First-principles data

| compound | space group | method | remark | formation energy [eV per atom] |
|---|---|---|---|---|
| CuIn3 | P21/m, #11 | PET-OMAD-S (machine-learned potential) | doubtful | 0.02 |
| Na2GaBO4 | I-4 | r²SCAN | - | -2.23 |